First-principles data

When the InGaNSb(11-20) surface (R3m) (d<sub>slab</sub> = 3.9 Å) is calculated with PET-OMat-S (machine-learned potential), the surface energy is 0.21 J m-2.
We ran PBEsol on the Li<sub>2</sub>MgPb(0001) surface (P6<sub>3</sub>/mmc) (d<sub>slab</sub> = 17.3 Å) and found that its surface energy is 0.33 J m-2.
When the (001) surface of rock-salt TiN (Fm-3m) (19.1 Å film) is calculated with PET-OMAD-S (machine-learned potential), the surface energy is 1.37 J m-2.
When the (001) surface of Co (Fm-3m) (15.6 Å film) is calculated with LDA (remark: doubtful: it includes the strain energy of another functional's geometry), the surface energy is 3.21 J m-2. Experimentally, Co (Fm-3m) has a mean surface energy of 1.95 J/m² (solid-vapour, near melting point).
When the (010) surface of TiAl2 (Cmmm) (12.2 Å film) is calculated with SevenNet-l3i5 (machine-learned potential), the surface energy is 1.45 J m-2.
When the TaVC<sub>2</sub>(110) surface (P4/mmm) (d<sub>slab</sub> = 6.5 Å) is calculated with r2SCAN, the surface energy is 1.52 J m-2.
When the (11-20) surface of NbVC (P3m1) (7.6 Å film) is calculated with LDA, the surface energy is 3.63 J m-2.
When the HgZn<sub>2</sub>SeTe<sub>2</sub>(11-20) surface (P3m1) (d<sub>slab</sub> = 8.6 Å) is calculated with PBE (remark: doubtful: it includes the strain energy of another functional's geometry), the surface energy is 0.16 J m-2.
We ran LDA on the AlCu(11-20) surface (P-6m2) (d<sub>slab</sub> = 6.9 Å) (remark: doubtful: it includes the strain energy of another functional's geometry) and found that its surface energy is 1.30 J m-2.
When the MnP-type platinum monosilicide(001) surface (d<sub>slab</sub> = 6.0 Å) is calculated with LDA (remark: doubtful: it includes the strain energy of another functional's geometry), the surface energy is 1.75 J m-2.
When the alpha-lithium iodate(10-10) surface (d<sub>slab</sub> = 4.7 Å) is calculated with WC (remark: doubtful: it includes the strain energy of another functional's geometry), the surface energy is 0.40 J m-2.
We ran LAK on the InGa<sub>4</sub>P<sub>5</sub>(11-20) surface (R3m) (d<sub>slab</sub> = 5.9 Å) (remark: doubtful: it includes the strain energy of another functional's geometry) and found that its surface energy is 0.87 J m-2.
We ran PBE on the NiSnSb<sub>2</sub>(11-20) surface (R3m) (d<sub>slab</sub> = 8.3 Å) (remark: doubtful: it includes the strain energy of another functional's geometry) and found that its surface energy is 0.12 J m-2.
When the D022-TiGa<sub>3</sub>(100) surface (d<sub>slab</sub> = 3.7 Å) is calculated with SevenNet-l3i5 (machine-learned potential), the surface energy is 1.20 J m-2.
When the (100) surface of ZrO2 (P42/nmc) (7.2 Å film) is calculated with r2SCAN (remark: doubtful: it includes the strain energy of another functional's geometry), the surface energy is 1.18 J m-2. In experiments on ZrO2 (tetragonal, P42/nmc), the mean surface energy is 0.9 J/m² (powder, nanostructure, surface enthalpy, nanocrystalline, area from XRD crystallite size, oxide melt solution calorimetry).
When the Hg<sub>2</sub>SeTe(11-20) surface (P3m1) (d<sub>slab</sub> = 6.7 Å) is calculated with r2SCAN+SOC (remark: doubtful: it includes the strain energy of another functional's geometry), the surface energy is 0.12 J m-2.